Simulation summary

## wurtzite GaN (P6_3mc, no. 186), -1% (0001) biaxial strain
AM05 results
calculated direct band gap: 1.958 eV
experiment: unstrained GaN (wurtzite, P63mc): band gap = 3.39 eV (298 K)

## Ba2CuTe3 (barium copper telluride) (P-6, no. 174), pressure: 2 GPa
DFT (PBE) results
remark: doubtful
DOS at the Fermi level: 1.503 states/eV per atom